| Compound | Theory | Remark | Result |
|---|---|---|---|
| amorphous Si55Al45 oxynitride with 37% N | r2SCAN with HSE06's shift | a learned potential made the glass | calculated Tauc gap energy ET 5.397 eV; refractive index at 633 nm 1.771 |
| amorphous Si:H (11 at.% H, mass density 2.263 g cm⁻³) | r2SCAN+rVV10 | a learned potential made the glass; this method failed its lab check; its conductivities tend to be low | thermal conductivity (Allen-Feldman, 100 K) 0.426 W/m·K; thermal conductivity (Allen-Feldman, 150 K) 0.554 W/m·K; thermal conductivity (Allen-Feldman, 200 K) 0.629 W/m·K; thermal conductivity (Allen-Feldman, 250 K) 0.673 W/m·K; thermal conductivity (Allen-Feldman, 400 K) 0.732 W/m·K; thermal conductivity (Allen-Feldman, 500 K) 0.747 W/m·K |
| amorphous Si:H (31 at.% H, mass density 1.891 g cm⁻³) | r2SCAN+rVV10 | a learned potential made the glass | harmonic specific heat at 100 K 0.327 kJ/(kg K); harmonic specific heat at 150 K 0.508 kJ/(kg K); harmonic specific heat at 200 K 0.656 kJ/(kg K); harmonic specific heat at 250 K 0.767 kJ/(kg K); harmonic specific heat at 300 K 0.849 kJ/(kg K); harmonic specific heat at 400 K 0.956 kJ/(kg K) |
| amorphous Si55B45 oxynitride with 37% N | r2SCAN+rVV10 | a learned potential made the glass | harmonic specific heat at 100 K 0.237 kJ/(kg K); harmonic specific heat at 150 K 0.393 kJ/(kg K); harmonic specific heat at 200 K 0.534 kJ/(kg K); harmonic specific heat at 250 K 0.660 kJ/(kg K); harmonic specific heat at 300 K 0.769 kJ/(kg K); harmonic specific heat at 400 K 0.942 kJ/(kg K) |